Calculated properties

Compound	Space group	Case	Method	Remark	Maximum spin magnetic moment on a single atom [μ_B]
TiCl3	-	sheet	r²SCAN+rVV10	-	0.909
Ba1 Mn1 O4 Sr1	I4mm, No. 107	-	r²SCAN	-	2.580
B1 Ba1 Ca1 O6 Ru1	F$\bar{4}$3m, No. 216	-	SCAN	not the ground state	1.776
Ca1 Cr1 Mo1 O6	Cm, No. 8	-	HSE06	-	1.831